Calculated properties

## LiGdSiO4 (Pnma), compare: structure
GGA-PBEsol results
E_g (PBEsol): 3.49 eV

## Zr2TiVN4 (R-3m), compare: mixture
GGA-PBEsol results
E_g (PBEsol): 0.00 eV